Computed values

the aqueous cleavage of the Si-Ge bond of Si(OH)3-GeH3 (a cluster model of SiGe) by HF with H3O⁺, 3 further explicit waters, etchant at 1 mol/L, its parts already together, associative path by PBE0-D3(BJ)/SMD//B3LYP-D4 (remark: this method missed its lab check) → Gibbs energy of the reactant complex relative to the separated reactants (25 °C) 16.5 kJ/mol, Gibbs energy of the first transition state relative to the separated reactants (Si-F forms and 2 H transfers, 25 °C) 67.1 kJ/mol, Gibbs energy of the first intermediate relative to the separated reactants (adduct, 25 °C) 48.7 kJ/mol, Gibbs energy of the second transition state relative to the separated reactants (Si-Ge breaks, 25 °C) 78.3 kJ/mol, Gibbs energy of the second intermediate relative to the separated reactants (with the bond broken and a new group on the center, 25 °C) 64.2 kJ/mol, Gibbs energy of the product complex relative to the separated reactants (25 °C) -82.6 kJ/mol